Simulation summary

DFT-r2SCAN run on SrCaMgPAs in No. 36, under 1.5 GPa pressure finished: lowest optical phonon at the zone centre (negative if imaginary) = 83.76 cm⁻¹
DFT-HSE06 run on Ti2RuCu in No. 123 finished: lowest optical phonon at the zone centre (negative if imaginary) = 97.63 cm⁻¹
DFT-PBEsol run on VPt in P4/mmm, +2% uniaxial strain along [001], other dimensions held finished: lowest optical phonon at the zone centre (negative if imaginary) = 163.3 cm⁻¹
DFT-PBEsol run on BeInAlTeSe3 in No. 1, under 3 GPa pressure finished: lowest optical phonon at the zone centre (negative if imaginary) = 65.08 cm⁻¹, mean electronic relative permittivity = 8.038, long-wavelength refractive index (mean over directions) = 2.835
SevenNet-l3i5 (machine-learned potential) run on InGaV2O8 in C2/m finished: lowest optical phonon at the zone centre (negative if imaginary) = 114.8 cm⁻¹
DFT-r2SCAN run on Sc3As2Bi in P-3m1 finished: lowest optical phonon at the zone centre (negative if imaginary) = 89.75 cm⁻¹
DFT-PBEsol run on Cu2SnS3 in No. 9 finished: lowest optical phonon at the zone centre (negative if imaginary) = 55.26 cm⁻¹
DFT-HSE06 run on In3AlP3Sb in No. 25, +2% (100) biaxial strain finished: lowest optical phonon at the zone centre (negative if imaginary) = 64.79 cm⁻¹
DFT-r2SCAN run on Cu3PSe4 in No. 215 finished: lowest optical phonon at the zone centre (negative if imaginary) = 59.15 cm⁻¹, mean lattice thermal conductivity at 300 K = 3.557 W/(m K), mean lattice thermal conductivity at 300 K with a single isotope of each element = 3.589 W/(m K)
DFT-r2SCAN run on Nb2Ni in No. 140, +1.6% (100) biaxial strain finished: lowest optical phonon at the zone centre (negative if imaginary) = 93.01 cm⁻¹
DFT-PBEsol run on BaCaCdSe3 in No. 63, lattice parameters set to BaCaCdS3 values finished: lowest optical phonon at the zone centre (negative if imaginary) = 36.22 cm⁻¹, mean electronic relative permittivity = 6.948, long-wavelength refractive index (mean over directions) = 2.636
DFT-r2SCAN run on Li2BaTiO4 in No. 121, +1.5% [001] uniaxial strain finished: lowest optical phonon at the zone centre (negative if imaginary) = 140.2 cm⁻¹, mean electronic relative permittivity = 3.477, long-wavelength refractive index (mean over directions) = 1.865, birefringence (extraordinary less ordinary index) = 0.029